{"compound": "Ge2BiSbS2Te3", "space_group": "Cm", "method": "vdW-DF2", "remark": "doubtful: it includes the strain energy of another functional's geometry", "mixing enthalpy with respect to R3m Ge2Bi2S2Te3 and R3m Ge2Sb2S2Te3 [meV/atom]": -0.484}